DFT results

cesium bismuth uranium sulfide (Cs₃BiU₂S₉) (P-3m1, no. 164) by r2SCAN+rVV10 shifted to the HSE06 gap → no(589 nm) 2.76, refractive index nc at 589 nm 3.19
Ca₃MgBr₆Cl₂ (C2/m, no. 12) by r2SCAN+rVV10 shifted to the HSE06 gap → refractive index (589 nm, 25° from c) 1.79, refractive index nb at 589 nm 1.81, index of refraction at 589 nm along a principal axis tilted 22° from a 1.81
LiZrO(PO₄) (C2/c, no. 15) by r2SCAN shifted to the HSE06 gap → index of refraction for 589 nm light polarized perpendicular to the bc-plane 1.68, refractive index nb at 589 nm 1.72, refractive index nc at 589 nm 1.83
lithium nickel tantalum oxide (Li₄NiTaO₆) (C2, no. 5) by r2SCAN+U shifted to the HSE06 gap → refractive index (589 nm, 37° from c) 2.11, refractive index nb at 589 nm 2.19, index of refraction at 589 nm along a principal axis tilted 19° from a 2.40
BaLu2S4 (Pnma) by r2SCAN shifted to the HSE06 gap → refractive index n along [100] at λ = 589 nm 2.43, refractive index nb at 589 nm 2.49, refractive index nc at 589 nm 2.47
Na(NH₃)₂NH₂ (C222₁, no. 20) by r2SCAN+rVV10 shifted to the HSE06 gap → refractive index n along [100] at λ = 589 nm 1.56, refractive index nb at 589 nm 1.65, refractive index nc at 589 nm 1.55
Cs2K2ZnSb2 (R-3m) by r2SCAN+rVV10 shifted to the HSE06 gap → no(589 nm) 2.57, refractive index nc at 589 nm 3.77
calcium lanthanum protactinium selenide (Ca₂LaPaSe₆) (R3, no. 146) by r2SCAN+rVV10 shifted to the HSE06 gap → no(589 nm) 2.61, refractive index nc at 589 nm 2.63